DFT results

ZrPdZn2 (space group Imm2)
functional: r²SCAN+D3(BJ)
electronic DOS in a window of about ±0.4 eV centered on the Fermi energy: 0.401 states/eV per atom

La3YSc4Sb4 (space group I4mm), +3.6% shear strain between [001] and [100]
functional: DFT (PBEsol)
electronic DOS in a window of about ±0.4 eV centered on the Fermi energy: 1.165 states/eV per atom
E_strained − E_unstrained: 3.208 meV per atom
shearing stress (τ): 1.019 GPa

Sc6P3TeSe2 (space group C2/m)
functional: r²SCAN+D3(BJ)
electronic DOS in a window of about ±0.4 eV centered on the Fermi energy: 0.393 states/eV per atom

PdPt2Se6 (space group R-3)
functional: DFT (r2SCAN)
electronic DOS in a window of about ±0.4 eV centered on the Fermi energy: 0.309 states/eV per atom

Hf4S2Se5Te (space group P3m1)
functional: DFT (r2SCAN)
electronic DOS in a window of about ±0.4 eV centered on the Fermi energy: 0.175 states/eV per atom

AuZnAl4 (space group I41/amd)
functional: HISS
electronic DOS in a window of about ±0.4 eV centered on the Fermi energy: 0.185 states/eV per atom

Sr3Sc2O7 (space group I4/mmm), on the lattice of Ba3Sc2O7
functional: DFT (r2SCAN)
electronic DOS in a window of about ±0.4 eV centered on the Fermi energy: 0.977 states/eV per atom

infinite-layer LaNiO2
functional: r²SCAN+rVV10
electronic DOS in a window of about ±0.4 eV centered on the Fermi energy: 0.133 states/eV per atom
DOS spin polarization near E_F: 45.72 %
maximum local spin moment: 0.922 Bohr magnetons

SnGe3 (space group Cm)
functional: hybrid DFT (HSE06)
electronic DOS in a window of about ±0.4 eV centered on the Fermi energy: 0.033 states/eV per atom

CuTi2Sb3 (space group P-4m2)
functional: DFT (r2SCAN)
electronic DOS in a window of about ±0.4 eV centered on the Fermi energy: 0.695 states/eV per atom

Hf3Ir6Zn2Ga (space group Immm)
functional: DFT (PBEsol)
electronic DOS in a window of about ±0.4 eV centered on the Fermi energy: 0.299 states/eV per atom
Voigt–Reuss–Hill shear modulus: 79.40 GPa
VRH Young's modulus: 214.0 GPa
Poisson's ratio (Hill): 0.347
speed of sound (longitudinal, polycrystalline): 4.457 km/s
isotropic aggregate V_S: 2.155 km/s

TaNb2Ru3Ni3Cu3 (space group P-1)
functional: DFT (r2SCAN)
electronic DOS in a window of about ±0.4 eV centered on the Fermi energy: 0.367 states/eV per atom
highest phonon frequency at q = 0 for the cell used in the calculation: 259.9 cm⁻¹
ΔE_mix vs. Pmmm NbRuNiCu and Pmmm TaRuNiCu: 0.086 meV per atom

Ru2CuAl3 (space group P4/mmm)
functional: DFT (LDA)
electronic DOS in a window of about ±0.4 eV centered on the Fermi energy: 0.400 states/eV per atom

Nb2Cu3Ag (space group P-6m2)
functional: DFT (PBEsol)
electronic DOS in a window of about ±0.4 eV centered on the Fermi energy: 0.387 states/eV per atom
highest phonon frequency at q = 0 for the cell used in the calculation: 271.0 cm⁻¹
ΔE_mix vs. P6/mmm NbCu2 and P6/mmm NbAg2: 37.36 meV per atom

VPd2Pt (space group P4/mmm)
functional: DFT (r2SCAN)
electronic DOS in a window of about ±0.4 eV centered on the Fermi energy: 0.908 states/eV per atom
DOS spin polarization near E_F: 58.65 %
highest phonon frequency at q = 0 for the cell used in the calculation: 244.2 cm⁻¹
maximum local spin moment: 1.678 Bohr magnetons
ΔE_mix vs. Pm-3m VPt3 and Pm-3m VPd3: -24.00 meV per atom

HgSnSeTe (space group P3m1)
functional: DFT (LDA)
electronic DOS in a window of about ±0.4 eV centered on the Fermi energy: 0.239 states/eV per atom

La6Te4SO (space group C2/m)
functional: hybrid DFT (HSE06)
electronic DOS in a window of about ±0.4 eV centered on the Fermi energy: 0.448 states/eV per atom

HfMn4Zn (space group F-43m)
functional: DFT (LDA)
electronic DOS in a window of about ±0.4 eV centered on the Fermi energy: 1.245 states/eV per atom

ZrNbN2 (space group P-6)
functional: HISS
electronic DOS in a window of about ±0.4 eV centered on the Fermi energy: 0.302 states/eV per atom

Fe3N2 (space group I4/mmm)
functional: DFT (PBEsol)
remark: not the ground state
electronic DOS in a window of about ±0.4 eV centered on the Fermi energy: 1.119 states/eV per atom
maximum local spin moment: 2.065 Bohr magnetons

PdNiSn4 (space group P4/mmm)
functional: hybrid DFT (HSE06)
electronic DOS in a window of about ±0.4 eV centered on the Fermi energy: 0.315 states/eV per atom

Mo5Sn (space group P2/m)
functional: DFT (r2SCAN)
electronic DOS in a window of about ±0.4 eV centered on the Fermi energy: 0.802 states/eV per atom
highest phonon frequency at q = 0 for the cell used in the calculation: 270.4 cm⁻¹

FeB-type TiB
functional: r²SCAN+D3(BJ)
electronic DOS in a window of about ±0.4 eV centered on the Fermi energy: 0.484 states/eV per atom

BaAuO2 (space group C2/m)
functional: DFT (r2SCAN)
electronic DOS in a window of about ±0.4 eV centered on the Fermi energy: 1.117 states/eV per atom